Computed values

LDA gives Al₄CuTi₅ in P4/mmm a density of states N(E) averaged over approximately EF ± 0.2 eV of 0.867 states/eV per atom. WC predicts that Ti₂N (dititanium nitride) in P3̄m1 (+3.6% shear strain between [11-20] and [1-100]) has a density of states N(E) averaged over approximately EF ± 0.2 eV of 1.055 states/eV per atom, an average electron speed at the Fermi level of 2.141 10⁵ m/s, a strain energy Es of 7.262 meV/atom and a shearing stress of 5.497 GPa.